| Compound | Symmetry | Method | Frequency of the highest polar LO mode [cm⁻¹] |
|---|---|---|---|
| WTaAgO$_{6}$ | R3 | r2SCAN meta-GGA | 998 |
| half-Heusler ZrNiGe | F-43m | r2SCAN meta-GGA | 279 |